DFT results

Crystal  Space group  Case  Method  Remark  Result  measured
monoclinic Ca3(SeO4)(TeO3)2  P21  -  DFT-r2SCAN  -  optical permittivity ε_opt 3.18; ionic permittivity 6.21; n 1.78; optical anisotropy Δn 0.083; sub-bandgap reflectance 0.079; electronic polarizability volume 25.1 Å³ per formula unit  -
CdZn2O3  Cc  holes  r2SCAN with spin–orbit coupling  The undoped crystal's own electrons and holes change the coefficient by 10 μV/K or more up to 10¹⁸ per cm³ at 600 K and up to 10¹⁹ at 900 K, and the second set's often at heavier doping and lower temperature too. Those values, of which some even have their sign reversed, hang on the gap, and on giving electrons and holes the same relaxation time. r2SCAN usually makes a gap too narrow. HSE06 gives these bands a gap of 1.72 eV  max. power factor/τ (T = 300 K) 19 ×10¹⁰ W/(m K² s); max. power factor/τ (T = 600 K) 49 ×10¹⁰ W/(m K² s); max. power factor/τ (T = 900 K) 71 ×10¹⁰ W/(m K² s)  -
trigonal La3Ga5SnO14  P321  CB electrons  r2SCAN with spin–orbit coupling  -  S (600 K, doping 1e+18 cm⁻³) -473 μV K⁻¹; S (600 K, doping 1e+19 cm⁻³) -278 μV K⁻¹; S (600 K, doping 1e+20 cm⁻³) -110 μV K⁻¹  -
SrAuScTe3  P21/m  -  HSE06 with spin–orbit coupling  -  thermoelectric power of the undoped crystal at 300 K with density-of-states scattering 406 μV K⁻¹; thermoelectric power of the undoped crystal at 600 K with density-of-states scattering 144 μV K⁻¹; thermoelectric power of the undoped crystal at 900 K with density-of-states scattering 56 μV K⁻¹  -
cubic PbSn3Te4  Pm-3m  CB electrons  HSE06 with spin–orbit coupling  -  S (300 K, doping 1e+18 cm⁻³) -18 μV K⁻¹; S (300 K, doping 1e+19 cm⁻³) -32 μV K⁻¹; S (300 K, doping 1e+20 cm⁻³) -33 μV K⁻¹; S (300 K, doping 1e+21 cm⁻³) -41 μV K⁻¹  -
triclinic Ba3Si2B6O16  P-1  CB electrons  HSE06 with spin–orbit coupling  -  S (300 K, doping 1e+18 cm⁻³) -424 μV K⁻¹; S (300 K, doping 1e+19 cm⁻³) -232 μV K⁻¹; S (300 K, doping 1e+20 cm⁻³) -79 μV K⁻¹; S (300 K, doping 1e+21 cm⁻³) -15 μV K⁻¹  -
MnOF  Imma  at 600 K  r2SCAN+U  -  median speed of heat-carrying phonons along the highest-κ direction 4.1 km/s; median lifetime of the phonons responsible for heat conduction along the easiest heat-flow direction 2.0 ps  -
ZnNiPtO4  Imma  -  r2SCAN+U  -  ΔHf -1.20 eV atom⁻¹  -
Co3Pt5  P4/mmm  -  DFT-r2SCAN  -  average linear coefficient of thermal expansion (CTE) at 1000 K 11.5 ×10⁻⁶ K⁻¹; average linear coefficient of thermal expansion (CTE) at 1300 K 11.6 ×10⁻⁶ K⁻¹  -
BaIn2As2  P2/m  -  HSE06 with spin–orbit coupling  -  intrinsic Seebeck coefficient along the direction of highest electrical conductivity at 600 K -149 μV K⁻¹; intrinsic Seebeck coefficient along the direction of highest electrical conductivity at 900 K -94 μV K⁻¹; Seebeck coefficient S of the undoped material at 600 K along the axis of second-highest conductivity -431 μV K⁻¹; Seebeck coefficient S of the undoped material at 900 K along the axis of second-highest conductivity -301 μV K⁻¹; Seebeck coefficient S of the undoped material at 600 K along the principal axis of lowest conductivity -381 μV K⁻¹; Seebeck coefficient S of the undoped material at 900 K along the principal axis of lowest conductivity -270 μV K⁻¹  -
triclinic BiCuW2O8  P-1  -  DFT-r2SCAN  -  hole–LO-phonon Fröhlich coupling αh 5.96; averaged LO-phonon energy ELO 47 meV  -
spinel cobalt chromite  Fd-3m  -  r2SCAN+U  -  mean on-site interatomic force constant (IFC) for Co 188 N/m; mean on-site interatomic force constant (IFC) for Cr 393 N/m; mean on-site interatomic force constant (IFC) for O 243 N/m  -
Ba3MnSb2O9  P-3m1  at 600 K  r2SCAN+U  -  phononic part of the thermal conductivity for heat flow along the crystallographic a axis 2.5 W/m·K; phonon thermal conductivity along b 2.5 W/m·K; LTC along the c-axis 2.1 W/m·K  -
orthorhombic ZnVO3  Cmcm  -  r2SCAN+U  -  rms vibrational amplitude of zinc along a single axis at T = 0 K 0.042 Å; rms vibrational amplitude of vanadium along a single axis at T = 0 K 0.038 Å; rms vibrational amplitude of oxygen along a single axis at T = 0 K 0.062 Å  -
rhombohedral SrGe7P12  R-3  -  DFT-r2SCAN  -  average Sr vibrational frequency ωav 39 cm⁻¹; average Ge vibrational frequency ωav 193 cm⁻¹; average P vibrational frequency ωav 288 cm⁻¹  -
orthorhombic tantalum nickel sulfide  Cmcm  CB electrons  r2SCAN with spin–orbit coupling  The undoped crystal's own electrons and holes change the coefficient by 10 μV/K or more up to 10²⁰ per cm³ at 300 K, up to 10²¹ at 600 K and up to 10²¹ at 900 K, and the second set's often at heavier doping and lower temperature too. Those values hang on the gap, and on giving electrons and holes the same relaxation time. r2SCAN usually makes a gap too narrow. HSE06 gives these bands a gap of 0.46 eV  S (300 K, doping 1e+18 cm⁻³) -5 μV K⁻¹; S (300 K, doping 1e+19 cm⁻³) -13 μV K⁻¹; S (300 K, doping 1e+20 cm⁻³) -79 μV K⁻¹; S (300 K, doping 1e+21 cm⁻³) -44 μV K⁻¹  -
orthorhombic yttrium oxyfluoride  Pnma  -  DFT-r2SCAN  -  vibrational free energy at 50 K 55 meV/atom; vibrational free energy at 100 K 54 meV/atom; vibrational free energy at 200 K 44 meV/atom; vibrational free energy at 298 K 26 meV/atom; vibrational free energy at 600 K -68 meV/atom; vibrational free energy at 1000 K -250 meV/atom  -
monoclinic indium(III) sulfide  Cc  -  r2SCAN and r2SCAN+rVV10  -  optical permittivity ε_opt 5.62; ionic permittivity 4.36; n 2.37; optical anisotropy Δn 0.041; sub-bandgap reflectance 0.165; electronic polarizability volume 18.7 Å³ per formula unit  In2S3 (I41/amd): electronic permittivity = 6.5; In2S3 (γ, P-3m1): refractive index = 2.84 (300 K, Sb-doped)
Cu2NiO3  Pmmn  -  DFT-HSE06  -  optical permittivity ε_opt 5.46; n 2.34; optical anisotropy Δn 0.379; sub-bandgap reflectance 0.161; electronic polarizability volume 8.41 Å³ per formula unit  -
monoclinic CaZnP  C2/m  -  DFT-r2SCAN  -  Fröhlich binding energy for holes 33 meV; electron polaron binding energy (Fröhlich model) 25 meV  -
monoclinic Ho2NiB4O10  P21/c  -  r2SCAN+U  -  mean on-site interatomic force constant (IFC) for Ho 264 N/m; mean on-site interatomic force constant (IFC) for Ni 246 N/m; mean on-site interatomic force constant (IFC) for B 476 N/m; mean on-site interatomic force constant (IFC) for O 348 N/m  -
AuCd-type MoIr  -  -  DFT-r2SCAN  -  vibrational free energy at 50 K 31 meV/atom; vibrational free energy at 100 K 28 meV/atom; vibrational free energy at 200 K 11 meV/atom; vibrational free energy at 298 K -17 meV/atom; vibrational free energy at 600 K -147 meV/atom; vibrational free energy at 1000 K -378 meV/atom  -
YbPO4  I41/amd  at 300 K  DFT-r2SCAN  -  wavenumber below which vibrational modes carry 50% of the heat current 68 cm⁻¹; wavenumber below which vibrational modes carry 90% of the heat current 158 cm⁻¹  -
tetragonal Zr3Ni4Bi2Sb2  I-42m  -  DFT-r2SCAN  signs depend on the cell's orientation  piezoelectric strain tensor component d14 -1.8 pC/N; piezoelectric strain tensor component d36 -1.3 pC/N  -